| formula | symmetry | case | functional | remark | result | experiment |
|---|---|---|---|---|---|---|
| BaSnS2 | P21/c | +1% strain applied along the [010] axis | PBEsol | - | directional harmonic mean hole mass ⟨1/mh*⟩⁻¹ 0.395 m0; E_strained − E_unstrained 0.353 meV atom⁻¹; uniaxial stress (tension positive) 0.406 GPa | - |
| Sc2YAlN4 | Cm | - | r2SCAN+D3(BJ)-ATM | - | directional harmonic mean hole mass ⟨1/mh*⟩⁻¹ 0.500 m0 | - |
| ZrCl4 | P2/c | - | PBE+D3(BJ) | doubtful | directional harmonic mean hole mass ⟨1/mh*⟩⁻¹ 1.854 m0 | - |
| zinc blende scandium(III) nitride | - | - | PBE | doubtful | directional harmonic mean hole mass ⟨1/mh*⟩⁻¹ 1.759 m0 | - |
| alpha-mercury(I) molybdate | - | - | LDA | - | directional harmonic mean hole mass ⟨1/mh*⟩⁻¹ 0.522 m0 | - |
| Mg2Cd3SeTe4 | Cm | in the unit cell of Mg2Zn3SeTe4 | mBJ | - | directional harmonic mean hole mass ⟨1/mh*⟩⁻¹ 0.433 m0 | - |
| Sn2Pt2S7Se | Cm | -3% strain applied along the [010] axis | PBE | - | directional harmonic mean hole mass ⟨1/mh*⟩⁻¹ 0.651 m0; E_strained − E_unstrained 5.498 meV atom⁻¹; uniaxial stress (tension positive) -2.506 GPa | - |
| CdZn3O4 | Cm | +1% uniaxial strain along [100] | PBE | - | directional harmonic mean hole mass ⟨1/mh*⟩⁻¹ 0.228 m0; E_strained − E_unstrained 0.365 meV atom⁻¹; uniaxial stress (tension positive) 0.942 GPa | - |
| potassium lutetium sulfide (KLuS2) | R-3m | - | LDA | - | directional harmonic mean hole mass ⟨1/mh*⟩⁻¹ 0.449 m0 | - |
| moissanite-6H (carborundum) | - | (0001) in-plane biaxial strain of +2% | GFN1-xTB (tight binding) | - | directional harmonic mean hole mass ⟨1/mh*⟩⁻¹ 0.739 m0; E_strained − E_unstrained 13.35 meV atom⁻¹; mean in-plane stress σ∥ (positive = tensile) 9.167 GPa | unstrained SiC (6H, P63mc): hole mass 1 m_e |
| trisilver phosphate (Ag3PO4) | C2/c | (010) in-plane biaxial strain of +1% | PBE | - | directional harmonic mean hole mass ⟨1/mh*⟩⁻¹ 1.608 m0; E_strained − E_unstrained 0.457 meV atom⁻¹; mean in-plane stress σ∥ (positive = tensile) 0.599 GPa | - |
| BiSb5Se3Te6 | - | ultrathin sheet, uniaxially strained by +0.75% along a shortest lattice vector | PBEsol | - | directional harmonic mean hole mass ⟨1/mh*⟩⁻¹ 0.399 m0; E_strained − E_unstrained 0.331 meV atom⁻¹; uniaxial stress (tension positive) 0.476 N/m | - |
| CsRbMgSe2 | P-4m2 | - | LDA | - | directional harmonic mean hole mass ⟨1/mh*⟩⁻¹ 2.115 m0; GH 10.91 GPa; Young's modulus (Voigt–Reuss–Hill average) 28.93 GPa; elastic stiffness c11 37.99 GPa; elastic stiffness c12 25.83 GPa | - |
| LaLuAl2O6 | P-3m1 | under 3 GPa pressure | r²SCAN | - | directional harmonic mean hole mass ⟨1/mh*⟩⁻¹ 2.044 m0 | - |
| Cs2NaAlCl6 | Fm-3m | - | r²SCAN | doubtful | directional harmonic mean hole mass ⟨1/mh*⟩⁻¹ 1.734 m0 | - |
| trigonal elemental selenium | - | (0001) in-plane biaxial strain of +2.4% | LDA | - | directional harmonic mean hole mass ⟨1/mh*⟩⁻¹ 0.262 m0; E_strained − E_unstrained 3.599 meV atom⁻¹; mean in-plane stress σ∥ (positive = tensile) 0.976 GPa | unstrained Se (trigonal, P3121): hole mass 1.4 m_e (density-of-states) |
| Pb3ZrTi2O9 | Cmmm | at 4 GPa | r²SCAN | - | directional harmonic mean hole mass ⟨1/mh*⟩⁻¹ 0.490 m0 | - |
| Y3CF5 | P-62m | - | rSCAN | doubtful | directional harmonic mean hole mass ⟨1/mh*⟩⁻¹ 0.611 m0 | - |
| MgZn4O5 | C2/m | (001) in-plane biaxial strain of -0.5% | r²SCAN | doubtful | directional harmonic mean hole mass ⟨1/mh*⟩⁻¹ 0.886 m0 | - |
| RbZn2BO3H2 | R32 | in the unit cell of RbZn2BO3F2 | SCAN | - | directional harmonic mean hole mass ⟨1/mh*⟩⁻¹ 3.826 m0 | - |
| AuCu2I3 | P3m1 | -2.4% uniaxial strain along [11-20] | PBE+D4 | - | directional harmonic mean hole mass ⟨1/mh*⟩⁻¹ 0.332 m0; E_strained − E_unstrained 1.445 meV atom⁻¹; uniaxial stress (tension positive) -0.676 GPa | - |
| KLaHfTiO6 | F-43m | under 3 GPa pressure | PBEsol | doubtful | directional harmonic mean hole mass ⟨1/mh*⟩⁻¹ 1.264 m0 | - |
| InB5N6 | P-62m | under 6 GPa pressure | GFN1-xTB (tight binding) | doubtful | directional harmonic mean hole mass ⟨1/mh*⟩⁻¹ 1.162 m0 | - |
| Ba3ZrTi2O9 | Pmm2 | - | PBE | doubtful | directional harmonic mean hole mass ⟨1/mh*⟩⁻¹ 1.374 m0 | - |